First-principles data

Q: What does TM give for AlInLa$_{2}$Se$_{4}$ in Pm (remark: doubtful: it includes the strain energy of another functional's geometry)?
A: The mixing enthalpy with respect to Pmc21 LaInSe$_{2}$ and Pmc21 LaAlSe$_{2}$ is 9.035 meV atom⁻¹.